With r2SCAN+rVV10, we obtain for (cyclopentadienyl)tris(dimethylamido)hafnium adsorbed on a full inhibitor layer of trimethoxy(phenyl)silane (bound by SiPh(OMe)3 + H* → SiC8H11O2* + CH4O; 2.1 per nm²) on a-SiO<sub>2</sub> (4.1 OH/nm²) (1.45 nm² cell) (remark: not checked against measurements; one patch of a glass that a learned potential made; the slab has a lower form) a non-dissociative adsorption energy (negative if bound) of -0.78 eV.